With MACE-MPA-0+D3(BJ) (machine-learned potential), we obtain for K2ScInO4 [P2/m] a shear modulus (VRH average) of 55.60 GPa, a Young's modulus (Voigt–Reuss–Hill average) of 140.2 GPa, a ν_VRH of 0.261, an aggregate compressional wave velocity VP of 6.248 km s⁻¹, a transverse sound velocity vt of the polycrystalline aggregate of 3.553 km s⁻¹ and a θD^el of 485.2 K.

With DFT (PBEsol), we obtain for Sr2CaO2ClBr [I4mm] a shear modulus (VRH average) of 26.95 GPa, a Young's modulus (Voigt–Reuss–Hill average) of 69.80 GPa, a C11 of 136.0 GPa, a C12 of 45.10 GPa and a C13 of 22.48 GPa.

Calculations on VPtGa [F-43m] with DFT-LDA yield a shear modulus (VRH average) of 61.01 GPa, a Young's modulus (Voigt–Reuss–Hill average) of 165.1 GPa, a C11 of 241.9 GPa, a C12 of 160.0 GPa and a C44 of 79.65 GPa.

Calculations on Nb2VMo [Fm-3m] with SevenNet-0 (machine-learned potential) yield a shear modulus (VRH average) of 29.26 GPa, a Young's modulus (Voigt–Reuss–Hill average) of 83.75 GPa, a C11 of 262.8 GPa, a C12 of 172.7 GPa, a C44 of 21.77 GPa and a ν_VRH of 0.431.

Calculations on In2PSb [I-42d] with BEEF-vdW yield a shear modulus (VRH average) of 23.24 GPa, a Young's modulus (Voigt–Reuss–Hill average) of 59.24 GPa, a C11 of 65.22 GPa, a C12 of 33.11 GPa, a C13 of 33.49 GPa and a C33 of 63.50 GPa.

With PET-OMAD-S (machine-learned potential), we obtain for Na2AuH5 [I4mm] a shear modulus (VRH average) of 12.48 GPa, a Young's modulus (Voigt–Reuss–Hill average) of 31.01 GPa, a C11 of 33.18 GPa, a C12 of 13.21 GPa, a C13 of 13.27 GPa and a C33 of 34.77 GPa.

With HISS, we obtain for Mn3Si [Pm-3n] (remark: doubtful) a shear modulus (VRH average) of 60.14 GPa, a Young's modulus (Voigt–Reuss–Hill average) of 141.8 GPa, a C11 of 180.5 GPa, a C12 of 20.32 GPa, a C44 of 49.59 GPa and a ν_VRH of 0.179.

With PET-OMAD-S+D3(BJ) (machine-learned potential), we obtain for TaS2H [R3m] a shear modulus (VRH average) of 42.47 GPa, a Young's modulus (Voigt–Reuss–Hill average) of 105.7 GPa, a C11 of 237.7 GPa, a C12 of 70.84 GPa, a C13 of 16.89 GPa and a C33 of 68.74 GPa.

With rVV10, we obtain for TiHf3SSe7 [P3m1] a shear modulus (VRH average) of 22.98 GPa, a Young's modulus (Voigt–Reuss–Hill average) of 56.96 GPa, a C11 of 112.0 GPa, a C12 of 24.53 GPa, a C13 of 12.55 GPa and a C33 of 42.68 GPa.

With DFT (PBEsol), we obtain for Bi2InSbSe6 [Pm] a shear modulus (VRH average) of 13.30 GPa, a Young's modulus (Voigt–Reuss–Hill average) of 34.75 GPa, a highest zone-center phonon frequency of the computed cell of 198.4 1/cm, an energy of mixing ΔE_mix (reference states: BiSbSe3 and BiInSe3, both in space group P21/m) of 5.584 meV atom⁻¹, a ν_VRH of 0.306 and an aggregate compressional wave velocity VP of 2.689 km s⁻¹.

Calculations on Mg2Au4Se3S5 [P1] with DFT (PBEsol) yield a shear modulus (VRH average) of 26.28 GPa, a Young's modulus (Voigt–Reuss–Hill average) of 69.51 GPa, a highest zone-center phonon frequency of the computed cell of 359.0 1/cm, an energy of mixing ΔE_mix (reference states: MgAu2Se4 and MgAu2S4, both in space group I41/a) of 4.277 meV atom⁻¹, a ν_VRH of 0.323 and an aggregate compressional wave velocity VP of 3.693 km s⁻¹.

With SevenNet-l3i5 (machine-learned potential), we obtain for Pd3Ag3Sn2 [P-6m2] a shear modulus (VRH average) of 25.05 GPa, a Young's modulus (Voigt–Reuss–Hill average) of 69.99 GPa, a C11 of 152.6 GPa, a C12 of 96.73 GPa, a C13 of 90.60 GPa and a C33 of 160.3 GPa.